{"formula": "a-Si22.3Mg11.1B4.1Ca3.7O45.3N13.5", "xc": "r2SCAN meta-GGA", "remark": "a learned potential made the glass", "static dielectric constant": 7.72}
{"formula": "a-Ta25.1Hf4.1O70.8", "xc": "r2SCAN meta-GGA", "remark": "a learned potential made the glass", "static dielectric constant": 18.1}